DFT results

reaction Al(Me-amd)(CH3)2* → Al(CH3)2* + Me-amd* on Cu(111), Me-amd: N,N'-dimethylacetamidinate
functional: rev-vdW-DF2
remark: this method puts whole depositions too far uphill
reaction energy (each species adsorbed separately): 0.60 eV

the reaction CH3NCH2* → CH3NCH* + H* on Si-terminated C49-TiSi2(021) (axes a < c < b)
functional: r2SCAN+rVV10//rev-vdW-DF2
remark: not checked against measurements
reaction energy (each species adsorbed separately): -0.13 eV

H-transfer step from adsorbed (CH3)3CN to the Mo(111) surface, (CH3)3CN* → CH3C(CH2)(CH3)N* + H*
functional: optB88-vdW//rev-vdW-DF2
remark: not checked against measurements
reaction energy (each species adsorbed separately): -0.11 eV

surface reaction TaF* + H* → Ta* + HF* on the Al-terminated Al3Ta(110) surface
functional: optB88-vdW//rev-vdW-DF2
remark: this method puts whole depositions too far uphill
reaction energy (each species adsorbed separately): 2.05 eV